Simulation summary

Ru(0001), with a quarter layer of O in hcp hollows (2×2), band of the C-H stretch of CH2 bonded to C and two Ru (the lower in wavenumber of 2 such; one mode per cell) at the reacting site after the step ZnEt2 → ZnEt* + Et*, 1.0 nm² cell / DFT-PBEsol (remark: such values missed their lab check in r2SCAN+rVV10; the product may have lower forms) / harmonic frequency 2617 1/cm
β-Si3N4(0001) with 6.0 NH2 and 6.0 NH per nm², band of the Mo-N stretch of N bonded to C and Mo (mixed with the C-N stretch of N bonded to C and Mo; bend of NH bonded to Mo and Si; one mode per cell) at the reacting site after the step N-H* + Mo(NtBu)2(NMe2)2 → N-Mo(NtBu)2(NMe2)* + HNMe2, 1.5 nm² cell / rev-vdW-DF2 (remark: such values missed their lab check in r2SCAN+rVV10; the product may have lower forms) / harmonic frequency 1077 1/cm
alpha-Al2O3 (space group R-3c), C on Al's site next to Mg on Al's site, charge +3, C1 symmetry, local vibrational mode: the 2nd highest of 3 / PBEsol at r2SCAN's lattice (remark: its lab check passed, but had no case like this; the ground state's spin is unsure) / harmonic vibrational frequency 1346 1/cm
diamond cubic silicon, substitutional Sn dopant neighboring C in an interstitial position, charge -1, Cs symmetry, local vibrational mode: the 2nd highest of 4 found about its light atoms / PBEsol at r2SCAN's lattice (remark: the defect has a further local mode, which wasn't calculated) / harmonic vibrational frequency (64-site supercell, single k-point) 826 1/cm
α-cristobalite SiO2(101) with 4.9 single silanols per nm², gain peak (mostly the C-H stretch of CH bonded to two C and Ir) in the infrared difference spectrum (after less before, reacting groups only, field normal to the surface, 20 cm-1 line width) of the step O-H* + Ir(EtCp)(cod) → O-Ir(cod)* + EtCpH (cod = 1,5-cyclooctadiene), 1.6 nm² cell / r2SCAN+rVV10 (remark: such values missed their lab check in r2SCAN+rVV10; the product may have lower forms) / harmonic frequency 3081 1/cm
H-terminated In0.5Ga0.5P(001)-(2×2), band of the P-Zn stretch of Zn bonded to C and P (mixed with the motion of the slab's own bonds; one mode per cell) at the reacting site after the step Zn(CH3)2(g) + H* → ZnCH3* + CH4(g) (at a surface P atom; with one H on each dimer), computational cell 1.3 nm² in area / DFT-PBEsol (remark: the product may have lower forms) / harmonic frequency 379 1/cm
bare a-InGaZnO4, band of the umbrella of CH3 bonded to Al (the higher in wavenumber of 2 such; one mode per cell) at the reacting site before the step AlMe2* → AlMe* + Me* (earlier: AlMe3 monomer dissociates at its bond to Me), computational cell 1.2 nm² in area / DFT-PBEsol (remark: such values missed their lab check in r2SCAN+rVV10; one small patch, and a learned potential made the glass) / harmonic frequency 1150 1/cm
adsorbate-free Mo(110), band of the bend of CH bonded to two C and two Mo (mixed with the bend of CH bonded to two C and Mo; C-C stretch of CH bonded to two C and Mo; the 4th highest in wavenumber of 7 such; 2 modes per cell) at the reacting site after the step RuCp2 → Ru(C5H5)* + C5H5*, computational cell 1.1 nm² in area / rev-vdW-DF2 (remark: such values missed their lab check in r2SCAN+rVV10; the product may have lower forms) / harmonic band position averaged over modes with intensities as weights 1012 1/cm
adsorbate-free W(110), band of the antisymmetric deformation of CH3 bonded to Si and W (mixed with the umbrella of CH3 bonded to Si and W; the lower in wavenumber of 2 such; 2 modes per cell) at the reacting site after the step SiMe3(NMe2) → SiMe3* + NMe2*, computational cell 1.1 nm² in area / DFT-PBEsol (remark: such values missed their lab check in r2SCAN+rVV10; the product may have lower forms) / harmonic band position averaged over modes with intensities as weights 1215 1/cm
Ir(111)-(2×2)-O (fcc hollow, 1/4 ML), band of the bend of CH bonded to two C and Ru (mixed with the skeletal bend at CH bonded to two C and Ru; the 6th highest in wavenumber of 7 such; 11 modes per cell) at the reacting site after the step RuCp2 → C10H9Ru* + H* (RuCp2 dissociates at a C-H bond of a ring), computational cell 1.0 nm² in area / DFT-PBEsol (remark: such values missed their lab check in r2SCAN+rVV10; the product may have lower forms) / harmonic band position averaged over modes with intensities as weights 831 1/cm
zinc-blende indium phosphide, P interstitial, charge +1, Cs symmetry, further mode above the host's phonon bands: the highest of 3, largest on a P with 4 In as neighbours / DFT-r2SCAN / harmonic vibrational frequency 351 1/cm
4H-SiC(11-20) slab with H atoms on the remaining surface sites, band of the bend of SiH bonded to three C (6 modes per cell) beside the reacting site before the step SiH4(g) → SiH3* + H* (at two bonded surface atoms (bare Si and bare C)), computational cell 1.1 nm² in area / r2SCAN+rVV10 (remark: less sure, as it couples to atoms that were held) / harmonic band position averaged over modes with intensities as weights 803 1/cm / harmonic wavenumber after deuteration (H → D) 601 1/cm